At the r2SCAN+D3(BJ)-ATM+SOC level, neutral Zr_{V} in Zr2V3W in R-3m (24-atom simulation cell) shows a DOS near EF (about ±0.4 eV) of 1.282 states/eV per atom. At the PBEsol level, F_{O} (4-fold site) in CaCu2O3 in Pmmn (1 in every 24 substituted) shows a DOS near EF (about ±0.4 eV) of 0.306 states/eV per atom. At the MS-B86bl level, neutral Al_{Ni} in ScHf2NiCu2Al3 in Amm2 (36-atom simulation cell) shows a DOS near EF (about ±0.4 eV) of 0.542 states/eV per atom. At the vdW-DF-C09 level, Pb_{In} in SrInB2O6 in R-3 (1 in every 4 substituted) shows a DOS near EF (about ±0.4 eV) of 0.429 states/eV per atom. According to SG4, neutral V_{Ir} in Mg4IrPdIn2 in P-6m2 (32-atom simulation cell) has a DOS near EF (about ±0.4 eV) of 0.421 states/eV per atom. According to PBEsol, In_{V} in vanadium monosulfide in P-6m2 (1 in every 18 substituted) has a DOS near EF (about ±0.4 eV) of 0.726 states/eV per atom. At the BEEF-vdW level, La6CoZn2 in P-62m shows a DOS near EF (about ±0.4 eV) of 1.316 states/eV per atom. At the r2SCAN level, Cd_{Ti} in 211 MAX phase Ti2AlC (1 in every 16 substituted) shows a DOS near EF (about ±0.4 eV) of 0.433 states/eV per atom. At the HSE06 level, neutral V_{Se} (site 3 of 10) in Nb4WSe10 in Cm (45-atom simulation cell) shows a DOS near EF (about ±0.4 eV) of 0.540 states/eV per atom. At the GFN1-xTB (tight binding) level, ordered Sn0.5Si2.5Ge2C in P1 shows a DOS near EF (about ±0.4 eV) of 0.149 states/eV per atom. At the TM level, Ta2W4CN5 in P3m1 shows a DOS near EF (about ±0.4 eV) of 0.340 states/eV per atom. At the r2SCAN level, Ge_{C} in Si5C in P-3m1 (1 in every 6 substituted) shows a DOS near EF (about ±0.4 eV) of 0.054 states/eV per atom. According to PBEsol, neutral Ga_{Zn} in Ca6ZnGa in I4/mmm (32-atom simulation cell) (remark: doubtful: it relaxed to a cell whose proportions differ from the given one's by over 8%) has a DOS near EF (about ±0.4 eV) of 0.849 states/eV per atom. At the r2SCAN level, Ge_{Al} in La5Pd2Al in Fmmm (1 in every 4 substituted) shows a DOS near EF (about ±0.4 eV) of 1.066 states/eV per atom. At the HSE06 level, Li_{Pd} in Mg3PtPd2 in P4/mmm (doped with 25% lithium) (remark: doubtful: it relaxed to a cell whose proportions differ from the given one's by over 8%) shows a DOS near EF (about ±0.4 eV) of 0.262 states/eV per atom. At the LDA level, Cu2SnTe3 in Cc shows a DOS near EF (about ±0.4 eV) of 0.246 states/eV per atom. According to PBEsol, W_{Ni} in B2 nickel monoaluminide in Pm-3m (1 in every 16 substituted) has a DOS near EF (about ±0.4 eV) of 0.485 states/eV per atom. At the r2SCAN level, neutral H_{i} in Sr3Fe2O4Cl2 in I4/mmm (33-atom simulation cell) shows a DOS near EF (about ±0.4 eV) of 0.159 states/eV per atom, a spin polarisation in the vicinity of the Fermi level of -45.04 %, a net spin magnetisation per cell of 21.01 μB and a maximum site-projected spin moment of 3.211 μB. According to HISS, neutral O_{i} in Ta4Nb3VC8 in P2/m (32-atom simulation cell) has a DOS near EF (about ±0.4 eV) of 0.255 states/eV per atom. At the HSE12 level, K substituting for Sr in Sr2CaPt7Si2 in C2/m (1 in 6) shows a DOS near EF (about ±0.4 eV) of 0.248 states/eV per atom. According to PBEsol, O_{C} (next to 4 Nb and 1 Ta) in ordered Ta0.5Nb0.5C in P-3m1 (doped with 25% oxygen) has a DOS near EF (about ±0.4 eV) of 0.501 states/eV per atom. According to PBEsol, In_{Al} (site 2 of 3) in Ga5Al3N7P in Cm (1 in every 6 substituted) has a DOS near EF (about ±0.4 eV) of 0.022 states/eV per atom. According to PBEsol, Ti substituting for Zr in ZrIrGa2 in Cmcm (1 in 8) has a DOS near EF (about ±0.4 eV) of 0.478 states/eV per atom. At the r2SCAN level, Eu_{Sr} in Ba3SrPt in R-3m (1 in every 7 substituted) shows a DOS near EF (about ±0.4 eV) of 0.776 states/eV per atom, a spin polarisation in the vicinity of the Fermi level of 6.95 % and a net spin magnetisation per cell of 7.733 μB. At the BEEF-vdW level, η2-AlCu shows a DOS near EF (about ±0.4 eV) of 0.208 states/eV per atom. According to PBEsol, Ni_{Au} (next to 6 Au and 6 Pd) in Pd2Au7 in P-31m (1 in every 21 substituted) has a DOS near EF (about ±0.4 eV) of 0.486 states/eV per atom. According to r2SCAN+SOC, Pt substituting for Ru in RuO2 in Pa-3 (1 in 8) has a DOS near EF (about ±0.4 eV) of 0.474 states/eV per atom. At the HSE06 level, Au_{Pd} in Ti2PtPd in Cmmm (1 in every 8 substituted) shows a DOS near EF (about ±0.4 eV) of 0.831 states/eV per atom. According to N12, neutral Zn_{Ir} in ZrIr2Zn in Fm-3m (32-atom simulation cell) has a DOS near EF (about ±0.4 eV) of 0.275 states/eV per atom. At the LDA level, ordered Zr0.5Ti0.5N in P3m1 shows a DOS near EF (about ±0.4 eV) of 0.348 states/eV per atom. According to r2SCAN, YAg in Pm-3m has a DOS near EF (about ±0.4 eV) of 0.694 states/eV per atom. According to PBEsol, neutral Al_{Au} (site 3 of 3) in Ba2Au4AlGe3 in P-4m2 (30-atom simulation cell) has a DOS near EF (about ±0.4 eV) of 0.442 states/eV per atom.